{"formula": "NaBiHf2O6", "sg": "R3", "xc": "HISS", "calculated largest gap near EF [eV]": 5.113, "calculated occupied-unoccupied gap [eV]": 5.113}
{"formula": "Y2TiInN", "sg": "P4/mmm", "case": "substitutional vanadium on the titanium site, x_V = 25%", "xc": "r²SCAN", "length of lattice vector a [Å]": 4.915, "cell length c [Å]": 4.127, "average bond length at the dopant site (2 nearest neighbors) [Å]": 2.087, "ΔV_atom/V_atom [%]": -0.622}
{"formula": "TiMn3Ir2Al2", "sg": "P-4m2", "case": "substitutional tungsten on the titanium site, sublattice concentration 1/4", "xc": "PBEsol+DMFT", "largest local d moment surviving at long times in the paramagnet [Bohr magnetons]": 2.713, "highest instantaneous on-site magnetic moment of the d electrons [Bohr magnetons]": 3.063}
{"formula": "Pd2AuCu2(001) slab", "sg": "C2/m", "case": "thickness t = 8.6 Å", "xc": "HSE", "E_vac − EF [eV]": 4.66}
{"formula": "TiSi7C8", "sg": "Cm", "case": "neutral missing carbon atom (site 1 of 8), 32-atom supercell", "xc": "MVS", "calculated largest gap near EF [eV]": 1.144, "calculated occupied-unoccupied gap [eV]": 0.027}
{"formula": "Sc6Au5Ga", "sg": "Cmmm", "case": "(010) surface, 21.4 Å film", "xc": "optB88-vdW", "remark": "doubtful", "DOS within ~0.2 eV of EF [states/eV per atom]": 0.735}
{"formula": "CsK2YbP2O8", "sg": "P-3m1", "xc": "r2SCANh", "remark": "4f levels left out", "calculated largest gap near EF [eV]": 6.765, "calculated occupied-unoccupied gap [eV]": 6.765}
{"formula": "KIrS2", "sg": "P-3m1", "xc": "MS-PBEl", "hole effective mass (harmonic mean over directions) [m₀]": 0.952}
{"formula": "Rh2B", "case": "(001) surface slab, ~8 Å thick", "xc": "HSE", "calculated band gap [eV]": 0.00}
{"formula": "Y3Ni2AuIn3(10-10) slab", "sg": "P-62m", "case": "thickness t = 6.5 Å", "xc": "vdW-DF2", "E_vac − EF [eV]": 3.68}
{"formula": "Sc3ZrSn2", "sg": "P-4m2", "case": "Hf substituting for Zr, 1 in 4", "xc": "vdW-DF2", "remark": "doubtful: it includes the strain energy of another functional's geometry", "substitutional energy [eV]": 0.28}
{"formula": "NbNiB", "sg": "P-62m", "case": "Fe substituting for Ni, 1 in 9", "xc": "GGA-PBEsol", "substitutional energy [eV]": -0.08}